Computed values

MgCdSe2 (P-4m2)
functional: SevenNet-0 (machine-learned potential)
average volume per atom: 28.4 Å³ per atom